First-principles data

Within r2SCAN, V6SnSb [Pm-3] is found to have a bulk modulus K of 181 GPa.

Within rev-vdW-DF2, MgPd6In [P4/mmm] is found to have an enthalpy of formation of -0.42 eV atom⁻¹.

Within HSE12, BaMgAg2Al [I-4m2] is found to have a calculated energy gap of 0.00 eV.

Ni2GeO4 [Fd-3m] (+1.5% uniaxial strain along [110]) was studied in vdW-DF2, where its average volume per atom equals 11.0 Å^3/atom.

Fe5PtCoNi3 [P4mm] (+1.6% biaxial strain in the (001) plane) was studied in MACE-MPA-0 (machine-learned potential), where its E_strained − E_unstrained equals 2.680 meV atom⁻¹ and its average in-plane stress (σ_xx + σ_yy)/2 (tensile > 0) equals 2.105 GPa.

SrMg2Cu2 [I4/mmm] was studied in r2SCAN, where its bulk modulus K equals 47 GPa.

Within PBEsol, GaIn4AsBi4 [R3m] is found to have an enthalpy of formation of 0.07 eV atom⁻¹.

Pd3Zn2In [P4/mmm] (-1.2% uniaxial strain along [100]) was studied in r2SCAN, where its average volume per atom equals 15.2 Å^3/atom.

Ga2S3 [R-3m] (at 1.5 GPa) was studied in M08-SO, where its calculated energy gap equals 3.08 eV. In experiments on Ga2S3 (α) at ambient pressure, the band gap is 3.42 eV (77 K, transmission and reflectivity).

Within PBEsol, C11b Cr2Al [I4/mmm] (at 6 GPa) is found to have a calculated energy gap of 0.00 eV.

Sc5SnTe4 [I4/m] was studied in PBEsol, where its density of states N(E) averaged over approximately E_F ± 0.2 eV equals 0.578 states/eV per atom.

Fe2Ir4Ni3 [C2/m] was studied in PET-OMat-S (machine-learned potential) (remark: not the ground state), where its G_VRH equals 116.8 GPa, its VRH-averaged elastic modulus E equals 290.2 GPa, its polycrystalline Poisson's ratio ν (Hill average) equals 0.242, its aggregate compressional wave velocity V_P equals 4.729 km s⁻¹, its transverse sound velocity v_t of the polycrystalline aggregate equals 2.759 km s⁻¹ and its Debye temperature (elastic) equals 390.5 K.

RbNa2P [R3m] was studied in PET-MAD-S 1.6 (machine-learned potential) (remark: without LO-TO splitting), where its highest-frequency Γ mode without LO–TO splitting equals 237 cm^-1.

B5PAs3Sb [R3m] (+1% biaxial strain in the (0001) plane, other dimensions held) was studied in PBEsol, where its hole effective mass m_h* harmonically averaged over directions equals 0.285 m0, its E_strained − E_unstrained equals 3.007 meV atom⁻¹ and its average in-plane stress (σ_xx + σ_yy)/2 (tensile > 0) equals 3.428 GPa.

Within HSE06+D3(BJ), BiAs7S12 [Pm] (+1.6% biaxial strain in the (010) plane) is found to have a calculated direct band gap of 1.711 eV.

HfSnS3Te [P3m1] was studied in HSE06, where its density of states N(E) averaged over approximately E_F ± 0.2 eV equals 0.140 states/eV per atom.

TaNb3As2P2 [C2] (+1.5% biaxial strain in the (001) plane) was studied in r2SCAN, where its longest P–X distance (X = first-shell neighbor) equals 2.610 Å and its perpendicular strain ε_⊥ along the (001) normal equals -0.627 %.

CoSnO3 [R-3] (-3% uniaxial strain along [0001]) was studied in HSEsol, where its highest spin magnetic moment among all atomic sites equals 2.724 Bohr magnetons.

Si9C7 [P3m1] was studied in optB88-vdW (remark: doubtful: it includes the strain energy of another functional's geometry), where its enthalpy of formation equals 0.52 eV atom⁻¹.

CsMg2Cd2As3 [P-4m2] was studied in PET-MAD-S 1.6+D3(BJ) (machine-learned potential), where its elastic stiffness c44 equals 16.72 GPa, its polycrystalline Poisson's ratio ν (Hill average) equals 0.223, its aggregate compressional wave velocity V_P equals 3.537 km s⁻¹, its transverse sound velocity v_t of the polycrystalline aggregate equals 2.111 km s⁻¹ and its Debye temperature (elastic) equals 233.2 K.

Within SevenNet-0 (machine-learned potential), CoNi7B4 [Amm2] is found to have a lowest ω_opt(Γ) (< 0 if imaginary) of 85.20 cm^-1.

Ba2TiRuO6 [P4/mmm] (P4/mmm order with 67% unlike pairs) was studied in PBEsol (remark: doubtful), where its ΔE vs. Fm-3m order equals 1.827 meV atom⁻¹.

Mg2Hg3SSe4 [R3m] was studied in PBEsol, where its average volume per atom equals 27.2 Å^3/atom.

Within r2SCAN, Hf2Ga3Si [Fddd] is found to have a ρ of 9.496 g/cm³, a mean nearest-neighbour distance of 2.703 Å, an a of 5.496 Å, a cell parameter along the b axis of 8.994 Å, a lattice parameter c of 16.82 Å and a mean distance between the hafnium site and the 10 closest atoms of 2.894 Å.

Within MACE-MPA-0 (machine-learned potential), KDyTe2 [R-3m] is found to have a lowest ω_opt(Γ) (< 0 if imaginary) of 77.84 cm^-1.

O [I4/mmm] was studied in rVV10, where its average volume per atom equals 10.9 Å^3/atom.

CaGdSeS [P4mm] was studied in PBEsol (remark: not the ground state), where its enthalpy of formation equals -2.07 eV atom⁻¹.

Within MACE-MPA-0 (machine-learned potential), Ni3AuSn3 [Cm] (remark: without LO-TO splitting) is found to have a highest-frequency Γ mode without LO–TO splitting of 221 cm^-1.

Within HSE06+BSE, Na2SrSe2 [P-3m1] (+2% biaxial strain in the (11-20) plane) is found to have a refractive index at 589 nm including excitonic effects of 2.504.

Ba2IrZnSe6 [Fm-3m] was studied in PBEsol, where its density of states N(E) averaged over approximately E_F ± 0.2 eV equals 1.413 states/eV per atom.

C10H15N3O8 [P1] was studied in HSE06+D3, where its a equals 5.265 Å, its cell parameter along the b axis equals 7.641 Å, its lattice parameter c equals 8.361 Å, its ρ equals 1.655 g/cm³ and its mean nearest-neighbour distance equals 1.103 Å.

FeZnPb2O6 [R3] was studied in AM05, where its density of states N(E) averaged over approximately E_F ± 0.2 eV equals 0.276 states/eV per atom, its electron spin polarization in an energy window around E_F equals -22.44 % and its highest spin magnetic moment among all atomic sites equals 3.708 Bohr magnetons.